First-principles data

## K2InMoF6 [Pmmn]
r²SCAN+U results
average volume per atom: 20.2 A^3/atom

## Li2Cr2O7·2H2O [Cc]
r²SCAN results
average volume per atom: 12.0 A^3/atom